Calculated properties

HSE06-D3(BJ)//r²SCAN+rVV10 predicts that the reaction O-[C3H9Si]* + HfCl4 → O-HfCl3* + [C3H9Si]Cl at a full inhibitor layer of (dimethylamino)trimethylsilane (bound by SiMe3(NMe2) + H* → SiC3H9* + C2H7N; 2.8 per nm²) on a-SiO2 slab with 4.1 surface OH per nm² (lateral cell area: 1.45 nm²) (remark: not checked against measurements; one patch of a glass that a learned potential made; the slab has a lower form) has a TS energy relative to separated reactants of 0.83 eV, an activation barrier from the adsorbed state of 1.49 eV, a reaction energy to the adsorbed products, relative to the separated reactants of -0.95 eV and a reaction energy from the separated reactants to the separated products of -0.23 eV.